Computed values

When CuTaS3 (space group Pnma) is calculated with r2SCAN, the maximum polar-mode LO frequency ω_LO is 433 cm^-1.
We ran r2SCAN on BaF4 (space group P21/m) and found that its maximum polar-mode LO frequency ω_LO is 566 cm^-1.
When NaGaBr4 (space group Pnma) is calculated with r2SCAN and r2SCAN+rVV10, the maximum polar-mode LO frequency ω_LO is 304 cm^-1.
We ran r2SCAN on La4Cu6MgS10 (space group P-1) and found that its maximum polar-mode LO frequency ω_LO is 341 cm^-1.
When SrLa4Al4TiO15 (space group Cmmm) is calculated with r2SCAN, the maximum polar-mode LO frequency ω_LO is 783 cm^-1.
We ran r2SCAN and r2SCAN+rVV10 on AlSiAsS (space group P3m1) and found that its maximum polar-mode LO frequency ω_LO is 515 cm^-1.
We ran r2SCAN on lithium nitridotungstate (space group P42/nmc) and found that its maximum polar-mode LO frequency ω_LO is 897 cm^-1.
When Cd2Zn2TeSe3 (space group C2) is calculated with r2SCAN and r2SCAN+rVV10, the maximum polar-mode LO frequency ω_LO is 233 cm^-1.
When cesium hexachloroselenate (space group Fm-3m) is calculated with r2SCAN and r2SCAN+rVV10, the maximum polar-mode LO frequency ω_LO is 309 cm^-1.
We ran r2SCAN and r2SCAN+rVV10 on Ag2CuTaTe4 (space group P-42m) and found that its maximum polar-mode LO frequency ω_LO is 212 cm^-1.
When CoHfF6 (space group R-3) is calculated with r2SCAN+U and HSE06, the maximum polar-mode LO frequency ω_LO is 618 cm^-1.
When KLi3GeO4 (space group P-1) is calculated with r2SCAN, the maximum polar-mode LO frequency ω_LO is 809 cm^-1.
We ran r2SCAN on Sr4CaO5 (space group I4/m) and found that its maximum polar-mode LO frequency ω_LO is 493 cm^-1.
We ran r2SCAN and HSE06 on KLi6IrO6 (space group R-3m) and found that its maximum polar-mode LO frequency ω_LO is 727 cm^-1.
When glaserite-type K3NaCr2O8 is calculated with r2SCAN, the maximum polar-mode LO frequency ω_LO is 1030 cm^-1.
When AgIrS2 (space group P21/m) is calculated with r2SCAN, the maximum polar-mode LO frequency ω_LO is 388 cm^-1.
We ran r2SCAN on Ca3Sn2O7 (space group Cmc21) and found that its maximum polar-mode LO frequency ω_LO is 707 cm^-1.
We ran r2SCAN on Cu3TaTeS3 (space group R3m) and found that its maximum polar-mode LO frequency ω_LO is 420 cm^-1.
When AgIn3P2Te2 (space group P-4m2) is calculated with r2SCAN and r2SCAN+rVV10, the maximum polar-mode LO frequency ω_LO is 316 cm^-1.
When BaGeIrO6 (space group P312) is calculated with r2SCAN and HSE06, the maximum polar-mode LO frequency ω_LO is 710 cm^-1.
We ran r2SCAN+U and HSE06 on BaMnO(BO3) (space group Pnma) and found that its maximum polar-mode LO frequency ω_LO is 1335 cm^-1.
We ran r2SCAN and r2SCAN+rVV10 on Tl3VSe4 (space group I-43m) and found that its maximum polar-mode LO frequency ω_LO is 381 cm^-1.
We ran r2SCAN on barium metaphosphate (space group P212121) and found that its maximum polar-mode LO frequency ω_LO is 1335 cm^-1.
We ran r2SCAN+U and HSE06 on HP-vanadyl pyrophosphate and found that its maximum polar-mode LO frequency ω_LO is 1313 cm^-1.